Calculated properties

Q: What does RPBE give for an Al vacancy in IrAl (Pm-3m) (remark: the same calculation in r2SCAN missed its lab check on diffusion in compounds)?
A: The E_m is 2.21 eV.

Task: estimate the RPBE result for diffusion of the interstitial H in bulk CsCl-type RuAl (remark: not checked against measurements).
Answer: migration energy barrier 0.19 eV

Q: What does r2SCAN give for the rhodium monovacancy on the mixed aluminum–rhodium termination of CsCl-type RhAl(110) (ideal, unreconstructed surface) (remark: this method missed its lab check on pure metals' adatoms)?
A: The migration barrier along [001] is 2.18 eV, the activation energy for diffusion along [001] (formation + migration), stoichiometric crystal at 300 °C is 3.16 eV, the migration energy barrier transverse to [001] is 2.81 eV and the activation energy for diffusion perpendicular to [001] (formation + migration), stoichiometric crystal at 300 °C is 3.79 eV.

Q: What does PBEsol give for diffusion of O-site F via O vacancies in monoclinic ZrO2 (path: the lowest for long-range travel within one plane, charge +3) (remark: the pair may not be bound; not checked against measurements)?
A: The E_m is 1.22 eV.

Task: estimate the RPBE on r²SCAN geometries result for W_i diffusion in MoSi2 (I4/mmm) (remark: not checked against measurements).
Answer: in-plane migration barrier, (001) plane 1.36 eV, migration energy for three-dimensional diffusion 2.59 eV, true interstitial energy above the ground-state configuration on a host lattice site 0.09 eV and interstitial migration energy E_m along a path that never takes a substitutional site 1.27 eV

Q: What does r2SCAN give for diffusion of Co-site Au via Co vacancies in fluorite-type CoSi2 (path: the lowest for long-range travel) (remark: not checked against measurements)?
A: The E_m is 2.51 eV, the migration volume (positive if pressure raises the barrier) is 4.7 Å3, the rate of change of the diffusion barrier with equibiaxial tensile strain in the (001) plane, lowest value over orientations is -81 meV/%, the dE_m/dε for in-plane biaxial strain, (001) plane (ε > 0 in tension, max. over orientations) is 22 meV/%, the minimum strain derivative of the migration barrier over orientations, uniaxial stress along [100] (tensile strain positive) is -57 meV/% and the (∂E_m/∂ε)_max over orientations, uniaxial stress along [100], tension positive is 7 meV/%.

Task: estimate the r2SCAN result for Ni_i diffusion in Ta (Im-3m) (remark: not checked against measurements; activation energies built on it missed their lab check).
Answer: migration energy for three-dimensional diffusion 0.07 eV

Task: estimate the RPBE on r²SCAN geometries result for Ru diffusing by the vacancy mechanism in V2AlC (P63/mmc) (replacing aluminum, with an aluminum-site vacancy as its partner) (remark: not checked against measurements; activation energies built on it missed their lab check).
Answer: in-plane migration barrier, (001) plane 1.02 eV and maximum saddle-point energy of the dopant-moving jumps, with the lowest dopant–vacancy pair as zero 1.02 eV

Task: estimate the RPBE result for the Zr adatom on Al-terminated D023 Al3Zr(112) (unreconstructed, termination with the lowest surface energy) (remark: the same calculation in r2SCAN missed its lab check on pure metals' adatoms; uses lower magnetic states in which it wasn't relaxed).
Answer: migration barrier along [-110] 0.80 eV and activation energy for diffusion along [-110] (formation + migration), stoichiometric crystal at 300 °C 2.40 eV

Task: estimate the PBEsol result for a surface Si vacancy on Si-terminated TiSi2(111) (C54 structure) (top atoms shifted to the lowest form found in the cut's own cell, with a the shortest axis and c the longest) (remark: the same calculation in r2SCAN missed its lab check on pure metals' adatoms; its lowest form is 2 × Si vacancy plus Si adatom; a lower path may exist; a lower form of the defect may exist; the path runs obliquely to this direction).
Answer: migration barrier along [-110] 0.87 eV, activation energy for diffusion along [-110] (formation + migration), stoichiometric crystal at 300 °C 1.38 eV, E_saddle (along [-110], relative to the unreconstructed defect) 0.82 eV, migration energy barrier transverse to [-110] 0.87 eV, activation energy for diffusion perpendicular to [-110] (formation + migration), stoichiometric crystal at 300 °C 1.38 eV and energy difference ΔE (saddle point minus unreconstructed defect) for the path across [-110] 0.82 eV

Q: What does r2SCAN give for Na migration by the interstitial mechanism in cubic Y2O3 (Ia-3) (path: the lowest for long-range travel, charge +1) (remark: not checked against measurements)?
A: The E_m is 1.14 eV.

Q: What does r2SCAN give for Be_i diffusion in β-Ga2O3 (C2/m) (path: the lowest for long-range travel along one line, charge +2) (remark: not checked against measurements)?
A: The E_m is 0.87 eV, the migration volume (positive if pressure raises the barrier) is 1.8 Å3, the slope of migration energy vs. tensile biaxial strain in the (001) plane is -68 meV/% and the change in migration barrier per unit tensile strain, uniaxial stress along [100] is -1 meV/%.